Within r2SCAN+SOC, NaLi₂Nb₃Rh₃In₃ (space group Imm2, orthorhombic) is found to have a calculated energy band gap of 0.71 eV.
Sb substituting for As (site 6 of 8) in InAl3B4As8 (space group Cm) (1 in 24) was studied in r2SCAN+SOC, where its mean density of states in a window of roughly ±0.4 eV centred on E_F equals 0.050 states/eV per atom.
The (010) surface of Hf2Zr2NbN5 (space group Imm2) (4.5 Å film) was studied in r2SCAN, where its mean density of states in a window of roughly ±0.2 eV centred on E_F equals 0.510 states/eV per atom.
Cu2InAlTe4 (space group I-4) was studied in r2SCAN, where its lattice parameter a equals 6.135 Å and its c-axis length equals 12.25 Å.
Within r2SCAN, a (0 1 0)-oriented surface of Sr₂ZnPBi (space group P2₁/m, monoclinic) (8.9-Å-thick slab) is found to have an E_vac − E_CBM of 2.98 eV.
A neutral Ti vacancy in TiNb2Sn (space group P42/mmc) (32-atom cell) was studied in r2SCAN, where its average outward breathing displacement of the defect's nearest neighbours equals 0.012 Å and its max. displacement of host atoms equals 0.158 Å.
A (11-20)-oriented surface of AuSn₂Sb (space group R3m, rhombohedral) (6.2-Å-thick slab) was studied in r2SCAN+rVV10, where its E_vac − E_F equals 4.40 eV.
Within r2SCAN, a neutral C interstitial in Na (space group Im-3m) (32-atom cell) is found to have a max. displacement of host atoms of 0.496 Å.
Within PBEsol, a (11-20)-oriented surface of VTlF₂ (space group R-3m, rhombohedral) (4.9-Å-thick slab) is found to have an E_vac − E_F of 3.44 eV.
The (010) surface of BaMgO2 (space group Pnma) (8.7 Å film) was studied in BEEF-vdW, where its E_vac − E_CBM equals 2.21 eV.
Within HSE06, ordered Hf₀.₅Ti₀.₅Zr₂Ga₂ (space group P4/m, tetragonal) is found to have a magnetization M of 0.42 μB/atom.
A mercury-for-aluminum substitution in AgCd₂AlS₄ (space group I-42m, tetragonal) (on 1 of 4 sublattice sites) was studied in RS-DDH (remark: doubtful), where its total spin magnetic moment of the cell equals 1 μ_B.
A neutral gallium-on-aluminum antisite defect in ordered Ga₀.₇₅Al₀.₂₅As₀.₅Sb₀.₅ (space group Cmm2, orthorhombic) (supercell of 32 atoms) was studied in DD-RSH-CAM, where its calculated maximum bandgap in the neighbourhood of the Fermi energy equals 0.767 eV and its calculated highest occupied to lowest unoccupied eigenvalue gap equals 0.767 eV.
Within r2SCAN, a (100) surface slab of Pd₇Ni₅ (about 11 Å thick, with copper in place of the outermost nickel) is found to have a mean density of states in a window of roughly ±0.2 eV centred on E_F of 0.754 states/eV per atom, a spin polarisation in the vicinity of the Fermi level of -51.38 % and a maximum site-projected spin moment of 1.153 μ_B.
Within PET-OMat-S (machine-learned potential), ordered Ta₀.₇₅Nb₀.₂₅Mo (space group Im-3m, cubic) is found to have a shear modulus (VRH average) of 58.23 GPa, an isotropic Young's modulus in the Voigt–Reuss–Hill (VRH) scheme of 160.5 GPa, an elastic modulus C11 of 344.6 GPa, an elastic modulus C12 of 156.8 GPa, an elastic modulus C44 of 41.86 GPa and a highest Γ-point phonon frequency of the simulation cell of 241.2 cm⁻¹.
Within PET-MAD-S 1.6 (machine-learned potential), ordered In₀.₇₅Ga₀.₂₅Sb₀.₇₅As₀.₂₅ (space group Pm, monoclinic) is found to have a ΔH_f of -0.17 eV per atom.
A (0 0 1)-oriented surface of ScHfNi (space group Pnma, orthorhombic) (11.4-Å-thick slab) was studied in mBEEF, where its calculated energy band gap equals 0.00 eV.
Ga substituting for Mg (site 1 of 2) in Mg2SiO4 (space group P-3m1) (1 in 12) was studied in r2SCAN+SOC, where its total spin magnetic moment of the cell equals 0.999 μ_B, its maximum site-projected spin moment equals 0.494 μ_B and its magnitude of the largest atomic orbital magnetic moment equals 0.000 μ_B.
Within r2SCAN, a (0 0 1)-oriented surface of CaYAgS₃ (space group P2₁/m, monoclinic) (8.8-Å-thick slab) is found to have an E_vac − E_CBM of 3.64 eV.
A neutral copper vacancy defect (site 1 of 2) in PtCu₆Zn (space group P4/mmm, tetragonal) (supercell of 32 atoms) was studied in BEEF-vdW, where its mean density of states in a window of roughly ±0.4 eV centred on E_F equals 0.282 states/eV per atom.
Within PBEsol, an aluminum-for-germanium substitution (site 1 of 13) in ordered Sn₀.₅Ge₆.₅C (space group Cm, monoclinic) (on 1 of 39 sublattice sites) is found to have an energy of substitution of 0.17 eV.
Within HSE06, ordered GaSb₀.₅As₀.₅ (space group Cmmm, orthorhombic) (remark: doubtful: it includes the strain energy of another functional's geometry) is found to have a mixing energy relative to GaAs and GaSb in the P42/mnm structure of 19.89 meV atom⁻¹.
A zirconium-for-tin substitution in rock-salt SnTe (space group Fm-3m, cubic) (on 1 of 16 sublattice sites) was studied in TM (remark: doubtful: the moment doesn't fit the electron count, so bands are partly filled on this k-mesh), where its total spin magnetic moment of the cell equals 0.942 μ_B and its maximum site-projected spin moment equals 0.466 μ_B.
Al5GaSe6 (space group Cm) was studied in rev-vdW-DF2 (remark: doubtful), where its effective mass of electrons equals 0.42 m0.